DFT results

AgCd2(PO4)2 (P-1) by r2SCAN meta-GGA → average volume per atom 13.4 Å^3/atom
Tl2Nb3TeS6 (P-62m) by r2SCAN meta-GGA → average volume per atom 22.5 Å^3/atom
Cs2SrI2Cl2 (I4/mmm) by r²SCAN+rVV10 → average volume per atom 43.1 Å^3/atom
gallium chromium rhodium oxide GaCrRhO6 (P4_2nm) by r2SCAN meta-GGA → average volume per atom 9.9 Å^3/atom
C16H6CoN10 (P2_1/c) by r²SCAN+rVV10 → average volume per atom 12.3 Å^3/atom
FeNi2 (Cmcm) by r2SCAN meta-GGA → average volume per atom 11.0 Å^3/atom
Ni2FeTe3 (P21/m) by r²SCAN+rVV10 → average volume per atom 21.2 Å^3/atom
Al2SeS2 (I4_1md) by r²SCAN+rVV10 → average volume per atom 24.0 Å^3/atom